Calculated properties

monoclinic HfO2 in P21/c, As on O's site, on the O site with 4 Hf neighbours at a mean 2.20 Å, net spin 0 μB at charge +3 and 1 μB at charge +2, in a metastable form at charge +2 by hybrid DFT (HSE06) (remark: it has rearranged away from the named sites; one charge is never the lowest (negative U); the host also self-traps holes; such barriers missed their lab check, and real ones can be far lower) → classical hole-capture energy barrier from the crossing of the configuration-coordinate curves, initial charge +2 0.71 eV, Marcus barrier for hole capture in charge state +2 0.63 eV